Calculated properties

aqueous Mo-O scission with HF2⁻ as the etching species (MoO2(OH)-OMoO2OH cluster for MoO3), 2 additional explicit waters, etchant concentration 1 mol/L, via initial coordination of the entering group to the metal | B3LYP-D4/C-PCM (remark: this method missed its lab check; the metal has fewer neighbors than in many solids, so may react far more easily than its film; the metal may hold too few waters; ωB97M-V's barriers on metals are below measured ones; forms with a further bridge, which can be much lower, were left out) | Gibbs energy rise at 25 °C (between the two points that set ωB97M-V's barrier): 21.1 kJ/mol
amorphous GeO2 network, reaction Ge-O + HBr → Ge-Br + H-O of one molecule with one Ge-O bond, attack on Ge bonded to 4 O, cleaving one typical 1.75 Å bond to O that bridges 2 Ge at 135° | r2SCAN+rVV10 (remark: this method missed its lab check on reaction energies; a learned potential made the glass; the attacked bond doesn't fully break) | reaction energy (from the free gas and the empty glass, negative if favourable): 0.19 eV
sinoite (Si2N2O), pair made of an oxygen-on-nitrogen antisite and aluminum at the silicon position, charge -1, spin 1/2, about C1 symmetry, nucleus: O with 2 Si at 1.62 to 1.63 Å, 1.62 Å from the atom with the most spin | HSE (remark: this charge is never the stable one) | net p spin on the atom (in its PAW sphere): 0.061 electrons
gas-phase dissociation YEt2(OH)⁻ (rearranged) → YEt2⁻ (rearranged) + OH | ωB97M-V//ωB97X-D3(BJ) (remark: not checked against measurements) | dissociation energy at 0 K: 5.12 eV
amorphous HfAl2O5 network, one Kr atom, lowest-energy site in one cell, centered 2.09 Å from the nearest atom of the pristine glass, shortest contact Kr–O 2.62 Å | r2SCAN+rVV10 (remark: not checked against measurements; a learned potential made the glass; bonds of the glass change) | solution energy (from the free gas, negative if bound): 2.75 eV | zero-point correction to the solution energy: 0.03 eV
isolated Co adatom on Fe(100) | RPBE | distance to the nearest Fe atom (at its lowest site): 2.37 Å | height above the clean surface's outermost atom (at its lowest site): 1.34 Å | Bader charge (at its lowest site): -0.28 e | magnitude of its Hirshfeld spin moment (at its lowest site): 2.09 μB
amorphous InGaZnO_x (In/Ga/Zn molar ratio 5/1/3), metal atom (of those within 4 Å) whose 1s level changes most at an O vacancy (charge +2) | r²SCAN (remark: such values missed their lab check; a learned potential made the glass; most sites include a lasting rearrangement of the glass) | size of the quadrupole coupling C_Q of ⁶⁷Zn (mean over 13 sites where that is Zn): 37.0 MHz | size of the quadrupole coupling C_Q of ⁶⁷Zn (lowest of 13 sites where that is Zn): 13.3 MHz | size of the quadrupole coupling C_Q of ⁶⁷Zn (highest of 13 sites where that is Zn): 56.2 MHz | scatter (1σ) of the size of the quadrupole coupling C_Q of ⁶⁷Zn (over 13 sites where that is Zn): 15.9 MHz | size of the quadrupole coupling C_Q of ⁶⁷Zn (mean over the 6 sites where it's bonded to 3 O): 50.8 MHz | size of the quadrupole coupling C_Q of ⁶⁷Zn (mean over the 6 sites where it's bonded to 4 O): 25.6 MHz
decomposition of HI* to H* and I* on the (110) surface of Al3Ti, Al-terminated and precovered with 6.4 I per nm², lateral cell area: 1.4 nm² | rev-vdW-DF2 (remark: the layer has a lower arrangement that the search missed) | I-H distance in the transition state (breaking bond): 1.83 Å | magnitude of the transition state's imaginary frequency (rigid slab): 146 cm-1 | net Bader charge on the adsorbate in the transition state: -0.35 e | zero-point correction to the forward barrier: -0.08 eV